Simulation summary

| compound | symmetry | functional | result |
|---|---|---|---|
| monoclinic HfPbO$_{4}$ | P2/c, monoclinic | r2SCAN meta-GGA | bulk modulus 161 GPa |
| hexagonal manganese telluride (11$\bar{2}$0)/t-HfO$_{2}$ (101) stack | - | r²SCAN+rVV10 | work of separation 0.910 J/m²; shortest distance across 2.01 Å; interface dipole 0.856 eV |